Simulation summary

Q: What does GGA-PBEsol give for Sn2GeSTe2 in Cm?
A: The lattice constant a is 7.310 Å, the unit cell dimension b is 4.221 Å, the unit-cell parameter c is 10.47 Å, the ρ is 6.142 g/cc, the ⟨dNN⟩ is 2.880 Å and the Ge–neighbour distance averaged over the 6 closest atoms is 2.889 Å.